{"formula": "non-crystalline In–Ga–Zn oxide with [In]:[Ga]:[Zn] = 2:2:1", "case": "O atom (bonded to 3 Ga; 3.12 Å from the defect) at interstitial H (charge -1; as a hydroxyl; nearest metals Ga at 2.4 Å, Zn at 2.6 Å, Zn at 2.6 Å, In at 2.8 Å and Ga at 2.9 Å)", "xc": "HSE06 on r²SCAN geometries", "remark": "such values missed their lab check; a learned potential made the glass; it may ionize in a larger cell; metals trap two of the electrons, and in HSE06 such forms are almost never as stable as charge +1", "¹⁷O quadrupole coupling constant (C_Q) [MHz]": 4.78}